An O atom (neighbours Ga at 1.82 Å (which has 4 O), In at 2.12 Å (5 O), In at 2.14 Å (3 O); 3.41 Å from the defect) at an O vacancy holding one H (charge 0; as H on metal; the missing O was bonded to 2 In and 1 Ga; nearest metals Ga at 1.8 Å, In at 2.3 Å, Zn at 2.9 Å, In at 3.0 Å and Ga at 3.1 Å) in amorphous InGaZnO4 of low density (4.75 g/cm³) was studied in LAK on r2SCAN geometries (remark: a learned potential made the glass; this form is never the stable one in HSE06), where its spin-up minus spin-down s-electron count in the atomic PAW sphere equals 0.010 electrons and its α minus β p-electron population in the atom's PAW sphere equals 0.059 electrons.